Computed values

formula, space group, case, theory, remark, work function [eV]
Ru, P63/mmc, "free-standing 3.05 nm thick (10-10) film, 26 atomic layers, both faces Ru-terminated and cut 0.78 Å above the next layer", DFT (r2SCAN), "this method missed its lab check on elements' work functions; magnetic here, unlike the bulk, perhaps spuriously", 4.77